gaseous SH(OiPr)⁻ (doublet, anion of: hydrido(isopropoxo)sulfur) was studied in ωB97X-D3(BJ), where its S-H distance (center to ligand) equals 1.339 Å, its S-O distance equals 2.375 Å and its H-S-O angle equals 80 degrees.
Within PBE0-D3(BJ), gaseous SH is found to have a S-H distance (centre to ligand) of 1.345 Å, an intrinsic atomic orbital charge on the central S of -0.14 e and a Bader charge on the central S of 0.03 e.